First-principles data

We ran hybrid DFT (HSE06) on Bi2Si2O7 (#12) (+0.5% biaxial strain parallel to (001)) and found that its longest Si–neighbour distance in the first coordination sphere is 1.647 Å and its ε_zz (z normal to the (001) plane) is -0.614 %.
When ZnSiO3 (#72) (+1% axial strain in the [001] direction) is calculated with DFT (r2SCAN), the longest Si–neighbour distance in the first coordination sphere is 1.630 Å and the avg. transverse strain ε_T is -0.508 %.
When MgGaSiN3 (#9) (+2% biaxial strain parallel to (001)) is calculated with hybrid DFT (HSE06), the longest Si–neighbour distance in the first coordination sphere is 1.775 Å and the ε_zz (z normal to the (001) plane) is -1.238 %.
When SnSi4C3Ge2 (Imm2) (-0.5% biaxial strain in the (100) plane) is calculated with r2SCAN+rVV10, the longest Si–neighbour distance in the first coordination sphere is 1.917 Å and the ε_zz (z normal to the (100) plane) is 0.216 %.
When Si6CSn4Ge (#1) (at 4 gigapascals) is calculated with DFT (r2SCAN), the longest Si–neighbour distance in the first coordination sphere is 2.611 Å and the volumetric change is -4.561 %.
When SiI3At (Pmn21) (at 4 GPa) is calculated with HSE06+D3, the longest Si–neighbour distance in the first coordination sphere is 2.490 Å and the volumetric change is -29.32 %.
We ran DFT (r2SCAN) on NiSi2P3 (Imm2) (+3% uniaxial strain along [001]) and found that its longest Si–neighbour distance in the first coordination sphere is 2.281 Å and its avg. transverse strain ε_T is -0.919 %.
When Y2Re2CSi2 (#12) (at 9 gigapascals) is calculated with DFT (r2SCAN), the longest Si–neighbour distance in the first coordination sphere is 2.451 Å and the volumetric change is -5.231 %.
We ran DFT (r2SCAN) on Mg2Si (Pnma) (-1.6% uniaxial strain along [001]) and found that its longest Si–neighbour distance in the first coordination sphere is 3.062 Å and its avg. transverse strain ε_T is 0.345 %.
When SiO2 (#19) is calculated with DFT (r2SCAN), the longest Si–neighbour distance in the first coordination sphere is 1.613 Å.
We ran DFT (r2SCAN) on Sc5SiSe4S (C2/m) (-1% biaxial strain in the (001) plane) and found that its longest Si–neighbour distance in the first coordination sphere is 2.697 Å and its ε_zz (z normal to the (001) plane) is 0.496 %.
We ran hybrid DFT (HSE06) on Ca3SiO (Imma) (-1% uniaxial strain along [100]) and found that its longest Si–neighbour distance in the first coordination sphere is 3.597 Å and its avg. transverse strain ε_T is 0.174 %.
When Zr4Ta2SiC4 (#12) (at 8 gigapascals) is calculated with DFT (r2SCAN), the longest Si–neighbour distance in the first coordination sphere is 2.495 Å and the volumetric change is -3.977 %.
We ran r2SCAN+D3(BJ) on C3H6Cl6Si3 (#2) and found that its longest Si–neighbour distance in the first coordination sphere is 2.067 Å.
We ran DFT (r2SCAN) on Zr2TiPt4Si4 (Immm) (-2.4% uniaxial strain along [010]) and found that its longest Si–neighbour distance in the first coordination sphere is 3.024 Å and its avg. transverse strain ε_T is 0.719 %.
When CrSi (P21/c) (-3% uniaxial strain along [100]) is calculated with DFT (r2SCAN), the longest Si–neighbour distance in the first coordination sphere is 2.908 Å and the avg. transverse strain ε_T is 0.919 %.